Computed values

Calculations on the (110) surface of Mn2Fe (space group C2/m) (11.7 Å film) with SOGGA (remark: doubtful) yield a calculated VBM–CBM gap of 0.00 eV. With MS2, we obtain for orthorhombic Pb₄SSeTe₂ (space group Cmmm, #65) (remark: doubtful: it includes the strain energy of another functional's geometry) a Pb₄SeTe₃–Pb₄SeS₃ mixing energy (Cmmm endmembers as reference) of 46.76 meV atom⁻¹. With r²SCAN, we obtain for an arsenic-on-sulfur substitution (site 3 of 3) in triclinic Ag₂GeS₃SeSr (space group P1, #1) (1-in-12 replacement) an energy of substitution of 1.65 eV. With HSE06, we obtain for the (1 0 0) surface of orthorhombic zinc diphosphide (ZnP₂) (space group Pna2₁, #33) (4.6 Å thick) a VBM depth below vacuum of 5.39 eV. With HSE06, we obtain for the (1 0 0) surface of tetragonal OPoSr₂ (space group P4/nmm, #129) (9.6 Å thick) a mean nearest-neighbour distance of 2.607 angstrom, a slab thickness between the outermost nuclei of 7.502 angstrom and a smallest interatomic separation of 2.279 angstrom. Calculations on orthorhombic Ni₃Pt₁₃ (space group Amm2, #38) with r²SCAN yield a near-Fermi-level density of states (DOS, window half-width ≈ 0.4 eV) of 1.151 states/eV per atom, a spin polarization near the Fermi level of -30.55 % and a largest on-site spin moment of 1.078 μB. With HSE06, we obtain for a neutral tungsten vacancy defect (site 2 of 3) in trigonal S₇SeSnW₃ (space group P3m1, #156) (36-atom host supercell) a near-Fermi-level density of states (DOS, window half-width ≈ 0.4 eV) of 0.034 states/eV per atom. With SCAN+rVV10, we obtain for the (100) surface of Y2Pt2In (space group P4/mbm) (11.5 Å film) a calculated VBM–CBM gap of 0.00 eV.